r2SCAN+rVV10 run on CoCp(CO)2 adsorbed on Ir(111), with a quarter layer of O in fcc hollows (2×2), intact molecule, surface coverage 0.98 nm^-2 (remark: partly dissociated, with a bond stretched by over 18%; at best metastable, as a reacted form is lower in r2SCAN+rVV10; a bond of the surface opens) finished: shortest bond from adsorbate Co to surface Ir = 2.53 Å, shortest bond from adsorbate C to surface Ir = 1.94 Å, shortest bond from adsorbate C to surface O = 1.31 Å, largest change in Co-C bond length on adsorption = 0.353 Å, largest change in C-O bond length on adsorption = 0.052 Å, largest change in C-C bond length on adsorption = -0.032 Å